Simulation summary

| Crystal | Space group | System | Method | Remark | Result | measured |
|---|---|---|---|---|---|---|
| Ga2O3 | P-1, triclinic | neutral oxygen interstitial, 30-atom host supercell, Ga-rich regime | rVV10 | doubtful: it includes the strain energy of another functional's geometry | energy of formation 5.36 eV | - |
| LiMg2NaO8V2 | Amm2, orthorhombic | - | CHGNet 0.3.0 (machine-learned potential) | - | bulk modulus B_0 72 GPa | - |
| PbPTe3 | - | sheet | r²SCAN | - | EA 4.04 eV | - |
| GeSiTi2 | C2/m, monoclinic | (100) surface, 8.7 Å thick | PET-OMAD-S (machine-learned potential) | - | specific surface energy 1.14 J/m^2 | - |
| FeSi-type OsSi | P213, cubic | (001) surface, 4.8 Å thick | GGA-PBE | - | specific surface energy 2.42 J/m^2 | - |
| Hg2MgTe3 | I-4m2, tetragonal | (100) surface, 6.9 Å thick | HSE06@PBE | - | EA 3.79 eV | - |
| Ga3InSSe3 | P3m1, trigonal | zinc on the gallium site (next to 1 In and 3 Se), 1 out of 12 | PBE+D3(BJ) | - | ΔE_sub 0.68 eV | - |
| CoNiSi4 | R-3m | neutral Si vacancy (10-fold site), 24-atom cell | GGA-PBEsol | - | mean outward NN displacement Δr around the defect -0.003 Å; maximum host-atom displacement 0.021 Å | - |
| As2Fe2Sr | I4/mmm, tetragonal | (100) surface, 7.9 Å thick | GGA-PBE | - | work function Φ 3.83 eV | - |
| Ba2LaO6Ta | C2/m, monoclinic | neutral tantalum interstitial, vs. pure elements, 30 atoms/cell | MACE-MPA-0 (machine-learned potential) | - | energy of formation 7.19 eV | - |
| TiSn3Se8 | P2/m | - | PBE+D3(BJ) | - | E_f -0.50 eV atom⁻¹ | - |
| bcc Fe | Im-3m | - | MACE-MPA-0 (machine-learned potential) | - | isotropic shear modulus μ (Hill approximation) 98.90 GPa; polycrystalline Young's modulus (Hill) 255.5 GPa; elastic constant C11 292.3 GPa; elastic constant C12 160.6 GPa; elastic constant C44 129.9 GPa; VRH Poisson's ratio 0.292 | shear modulus 81.4 GPa (293 K), Young's modulus 210 GPa (α, 293 K), C11 237 GPa (α, single crystal), C12 141 GPa (α, bcc, single crystal, 298 K), C44 116 GPa (α (ferrite), single crystal), Poisson's ratio 0.29 (Armco iron) |
| FeNi2Pt | Pmmm, orthorhombic | (110) surface, 8.3 Å thick | DFT-LDA | - | density of states within about 0.2 eV of the Fermi energy 1.214 states/eV per atom; degree of spin polarisation around E_F -47.39 %; largest local magnetic moment (spin contribution) 2.817 Bohr magnetons | - |
| FeMnSSe | R3m, rhombohedral | (11-20) surface, 5.2 Å thick | GGA-PBEsol | - | magnetic moment 1.34 μB per atom | - |
| Al2GaO6Sc | R3, rhombohedral | neutral aluminum interstitial, vs. pure elements, 40 atoms/cell | r²SCAN | doubtful: it includes the strain energy of another functional's geometry | energy of formation 4.04 eV | - |
| O6SnSr2Zr | I4/m, tetragonal | - | r²SCAN | - | electron effective mass 0.53 mₑ | - |